AgH4SbO4 (P2/m)
functional: vdW-DF2
directionally averaged hole effective mass (harmonic mean): 1.572 m_0

Ga4B3P7 (Cm), uniaxially strained by +1.5% along [001]
functional: LDA
directionally averaged hole effective mass (harmonic mean): 0.266 m_0

SiZr2GeO8 (P-4m2)
functional: PBEsol
directionally averaged hole effective mass (harmonic mean): 3.040 m_0

calcite-type gallium borate, (0001)-plane biaxial strain: +3%
functional: r2SCAN
remark: doubtful
directionally averaged hole effective mass (harmonic mean): 1.478 m_0

α-boron
functional: PBEsol
directionally averaged hole effective mass (harmonic mean): 0.278 m_0
observed: B (β-rhombohedral, R-3m): hole mass 1.8 m_e

As2SeTe2 (R3m)
functional: MS2
remark: doubtful: the gap is so narrow that the bands may be inverted
directionally averaged hole effective mass (harmonic mean): 0.034 m_0

lithium zinc phosphide (LiZnP) (F-43m)
functional: PBE
directionally averaged hole effective mass (harmonic mean): 0.229 m_0

Na2AlInSi4O12 (C2), (001)-plane biaxial strain: -1.2%
functional: PBE
directionally averaged hole effective mass (harmonic mean): 2.405 m_0
strain energy per atom: 2.369 meV atom⁻¹
half-trace of the in-plane stress tensor (compression negative): -2.568 GPa

GaAlBN3 (P3m1), at 10 GPa
functional: PBEsol
directionally averaged hole effective mass (harmonic mean): 0.584 m_0

molybdenum disulfide (MoS2), two-dimensional structure, uniaxial ε = -0.5% along the shortest lattice translation
functional: non-SCC DFTB+LJ (tight binding)
directionally averaged hole effective mass (harmonic mean): 0.704 m_0
strain energy per atom: 0.337 meV atom⁻¹
uniaxial membrane stress (negative in compression): -0.684 N/m

La5YO9 (Cm), (010)-plane biaxial strain: -3.6%
functional: PBEsol
directionally averaged hole effective mass (harmonic mean): 2.359 m_0
strain energy per atom: 21.47 meV atom⁻¹
half-trace of the in-plane stress tensor (compression negative): -6.200 GPa

InSc5Al2N8 (I-4m2)
functional: r2SCAN
directionally averaged hole effective mass (harmonic mean): 2.269 m_0

Sn9Si3O16 (C222)
functional: r2SCAN
remark: doubtful
directionally averaged hole effective mass (harmonic mean): 1.677 m_0

LiBiHf2O6 (I-42m)
functional: PBE
remark: doubtful
directionally averaged hole effective mass (harmonic mean): 1.341 m_0

Mg2Zn3O5 (Cm), +0.5% uniaxial strain along [100]
functional: LDA
remark: doubtful
directionally averaged hole effective mass (harmonic mean): 0.735 m_0

Zr3S2Se4 (P-3m1)
functional: LDA
remark: doubtful: the gap is so narrow that the bands may be inverted
directionally averaged hole effective mass (harmonic mean): 0.246 m_0

Ba3ZrPb2O9 (P-3m1)
functional: PBE
directionally averaged hole effective mass (harmonic mean): 1.156 m_0

TiWO5 (Pm)
functional: PBEsol
directionally averaged hole effective mass (harmonic mean): 1.907 m_0

Li2PbTa2O7 (I4/mmm)
functional: r2SCAN
directionally averaged hole effective mass (harmonic mean): 0.987 m_0

ScGaO3 (R32), lattice fixed to that of InGaO3
functional: PBEsol
remark: doubtful
directionally averaged hole effective mass (harmonic mean): 1.232 m_0

Hf2SnSiO8 (I-4m2), (001)-plane biaxial strain: +3%
functional: PBE
remark: doubtful
directionally averaged hole effective mass (harmonic mean): 3.167 m_0

SrMgF4 (Pmn21)
functional: LDA
directionally averaged hole effective mass (harmonic mean): 1.892 m_0

PbSb2O6-type calcium metaantimonate (P-31m), (10-10)-plane biaxial strain: +0.8%
functional: PBEsol
remark: doubtful
directionally averaged hole effective mass (harmonic mean): 3.318 m_0

WMoS4 (P-6m2), [1-100]–[0001] shear strain: +5.4%
functional: LDA
directionally averaged hole effective mass (harmonic mean): 0.686 m_0
strain energy per atom: 2.950 meV atom⁻¹
shear stress component: 0.839 GPa